{"compound": "triclinic Mn5FePt2Ni8 intermetallic", "space_group": "P-1", "method": "HSE06 hybrid DFT", "remark": "doubtful: it includes the strain energy of another functional's geometry", "energy of mixing from Fe3PtNi4 and Mn3PtNi4 in the C2/m structure [meV/atom]": 41.41}